Computed values

compound	space group	theory	remark	V/N [A^3/atom]
In5Ga3Te2Se2S4	P3m1	r²SCAN+D3(BJ)-ATM	-	28
intermetallic MnFeNi2	Pmmm	MEAM (force field)	not the ground state	12
In3Ga3As2P3Sb	Pm	GGA-PBE	-	26
tantalum vanadium niobium oxide TaVNb2O10	Pm	GGA-PBEsol	-	16
Al4In4Te2Se3S3	P3m1	PBE+D3(BJ)	-	27
FePdAs2Se2	P21	MACE-MPA-0 (machine-learned potential)	-	18
GeSiCSn	R3m	GGA-PBE	-	19
yttrium vanadium silicide YVSi2	Pmc21	GGA-PBE	-	17
palladium nickel silicide PdNiSi2	P21/m	SevenNet-l3i5 (machine-learned potential)	-	14
hexagonal LaCl3	-	GGA-PBE	-	27
intermetallic Sr7CaIn2Bi2	Fmm2	GGA-PBE	-	41
H5As2PO10	P-1	rev-vdW-DF2	-	10